Simulation summary

| Crystal | System | Theory | Remark | Dissociation energy at 0 K [eV] |
|---|---|---|---|---|
| gas-phase unimolecular decomposition of the CFCl2I cation to CCl2I + F⁺ | - | ωB97M-V//ωB97X-D3(BJ) | not checked against measurements | 12.01 |
| gas-phase elimination of atomic hydrogen from Si3H8⁺ yielding SiH(SiH3)2⁺ | - | ωB97M-V//ωB97X-D3(BJ) | not checked against measurements | 1.82 |
| gas-phase unimolecular decomposition of the GaH2Br cation to GaH2 + Br⁺ | - | ωB97M-V//ωB97X-D3(BJ) | not checked against measurements | 5.52 |
| gas-phase dissociation GeMe3(OSiMe3)⁺ → GeMe2(OSiMe3) + CH3⁺ | - | ωB97M-V//ωB97X-D3(BJ) | not checked against measurements | 4.38 |
| gas-phase unimolecular decomposition of the MoSCl3 cation to MoSCl2 + Cl⁺ | - | ωB97M-V//ωB97X-D3(BJ) | not checked against measurements | 7.89 |
| gas-phase dissociation SiF3(OiPr)⁺ → SiF3⁺ + OiPr | - | ωB97M-V//ωB97X-D3(BJ) | not checked against measurements | 4.10 |
| the gas-phase dissociation InH2I⁻ → InH2⁻ + I | - | ωB97M-V//ωB97X-D3(BJ) | not checked against measurements | 2.84 |
| gas-phase dissociation NHMe⁻ → CH2=NH + H⁻ | parent molecule: methylaminyl radical | ωB97M-V//ωB97X-D3(BJ) | not checked against measurements | 0.95 |
| gas-phase dissociation TiCp(NH2)⁻ → Ti(NH2)⁻ + Cp | - | ωB97M-V//ωB97X-D3(BJ) | not checked against measurements; a ground state's spin is unsure; spin-contaminated; more diffuse functions might bind the anion more; the ion is at best metastable | 3.66 |
| formation of the NCO⁻ fragment ion from gas-phase Ga(NCO)2⁻ by neutral loss of Ga(NCO) | - | ωB97M-V//ωB97X-D3(BJ) | not checked against measurements | 1.69 |
| the gas-phase dissociation InMe2(NiPr2)⁻ → InMe2 + NiPr2⁻ | - | ωB97M-V//ωB97X-D3(BJ) | not checked against measurements | 2.25 |
| reaction PtCl(CO)2⁺(g) → PtCl(CO)⁺(g) + CO(g) | - | ωB97M-V//ωB97X-D3(BJ) | not checked against measurements | 2.27 |
| gas-phase dissociation GeMe3(OtBu)⁺ → GeMe3⁺ + OtBu | - | ωB97M-V//ωB97X-D3(BJ) | not checked against measurements | 1.68 |
| the gas-phase dissociation (SiMeCl2)2⁻ → CH3SiClSiCl2CH3⁻ + Cl | parent molecule: 1,1,2,2-tetrachloro-1,2-dimethyldisilane | ωB97M-V//ωB97X-D3(BJ) | not checked against measurements | 2.93 |
| the gas-phase dissociation InMe(NHMe)⁻ → InMe + NHMe⁻ | - | ωB97M-V//ωB97X-D3(BJ) | not checked against measurements | 2.44 |
| gas-phase dissociation WCp2H2⁻ → WCpH2 + Cp⁻ | - | ωB97M-V//ωB97X-D3(BJ) | not checked against measurements; a ground state's spin is unsure; the ion is at best metastable | 2.82 |